Calculated properties

[rev-vdW-DF2] Bi2Sb6SeS11 in Pm, #6: mean distance from Se to its 3 nearest neighbours = 2.810 Å, mean distance from S to its 3 nearest neighbours = 2.765 Å